Computed values

r²SCAN+rVV10 predicts that MgZrS₃ (C2/m, monoclinic) has a volume of 21.3 A^3/atom.
r²SCAN+rVV10 predicts that Ge₂SiO₆ (P4₂/mnm, tetragonal) has a volume of 8.7 A^3/atom.